Sr6P3S (P21/c) | r2SCAN+rVV10 | N_4d(EF) of Sr in states/(eV·Sr atom) 0.25 | N_3p(EF) of P in states/(eV·P atom) 0.053 | N_3p(EF) of S in states/(eV·S atom) 0.020
C11H8O3 (P-1) | r2SCAN+rVV10 | me* 3.90 m_0